Computed values

At the rVV10 level, W2MoS6 (P3m1) (under biaxial strain of +3% in the (0001) plane) shows an energy relative to the unstrained cell of 26.04 meV/atom and a mean in-plane stress, positive in tension of 7.194 GPa.

According to r²SCAN, Cd4Se3Te (P3m1) (-3% uniaxial strain along [0001]) has an energy relative to the unstrained cell of 4.694 meV/atom and a uniaxial stress, positive in tension of -1.596 GPa.

According to PBEsol, tetragonal LiInO2 (under biaxial strain of +1.2% in the (100) plane) has an energy relative to the unstrained cell of 1.068 meV/atom and a mean in-plane stress, positive in tension of 1.577 GPa.

At the Stillinger-Weber (force field) level, ordered ZnS0.6Te0.4 (R3m) (ε_[11-20] = -1%, uniaxial) shows an energy relative to the unstrained cell of 0.948 meV/atom and a uniaxial stress, positive in tension of -1.313 GPa.

At the SevenNet-0+D3(BJ) (machine-learned potential) level, 1T-HfSe2 (P-3m1) (-0.75% biaxial strain in the (0001) plane) shows an energy relative to the unstrained cell of 1.039 meV/atom and a mean in-plane stress, positive in tension of -0.930 GPa.

According to PBE, CdHg2Te3 (C2) (ε_[100] = -1.5%, uniaxial) has an energy relative to the unstrained cell of 0.504 meV/atom and a uniaxial stress, positive in tension of -0.307 GPa.

At the GFN1-xTB (tight binding) level, α-Si3N4 (under biaxial strain of +1% in the (0001) plane) shows an energy relative to the unstrained cell of 2.474 meV/atom and a mean in-plane stress, positive in tension of 3.489 GPa.

According to rigid-ion Morse (force field), rutile GeO2 (P42/mnm) (-0.8% uniaxial strain along [100]) has an energy relative to the unstrained cell of 0.634 meV/atom and a uniaxial stress, positive in tension of -2.698 GPa.